DFT results

Crystal, Space group, Case, Theory, Remark, Mean electron mass [electron masses], measured
Nb2O5, Pmmn, -, r2SCAN+rVV10, -, 0.66, "Nb2O5 (α): electron mass 4 m_e (oxygen-deficient, n-type, Seebeck effect)"
K3Sb, P63/mmc, -, DFT-PBE, -, 0.11, -
Sn2HfSiO8, Cmm2, -, DFT-PBEsol, -, 0.31, -
low-temperature Li3AsO4, -, -1.2% strain applied along the [001] axis, SCAN, -, 0.60, -
Cu2GaAlO4, Pnnm, "biaxial ε∥ = -1.5%, (001) plane", TASK, -, 0.63, -
WMo3S8, P-6m2, -, GFN1-xTB (tight binding), doubtful: it relaxed to a cell whose proportions differ from the given one's by over 8%, 0.90, -
HfF2I2, Cmmm, at a pressure of 1 GPa, PBE+D3(BJ), doubtful, 1.13, -
tetragonal NaNbO3, P4/mbm, "(110) plane strained biaxially by +2%, remaining dimensions unchanged", DFT-PBE, doubtful, 0.42, -
ZnBi2GeO6, R3, on the lattice of ZnBi2SnO6, DFT-PBE, -, 1.10, -
Cd4Pb2S5Te, P3m1, -, revPBE, -, 0.29, -
Janus SnSSe, -, +1.2% strain applied along the [11-20] axis, PBE+D3, -, 0.36, -
ZnSnO2, P4mm, -, DFT-PBE, doubtful, 0.32, -
half-Heusler TaFeSb, F-43m, -, WC, -, 0.34, -
InGaAlN3, Cc, -, DFT-PBEsol, -, 0.18, -
W3MoO12, I4mm, at 4 GPa, DFT-PBEsol, doubtful, 0.23, -
ZrSi3O8, P3m1, -, r2SCAN+rVV10, -, 0.73, -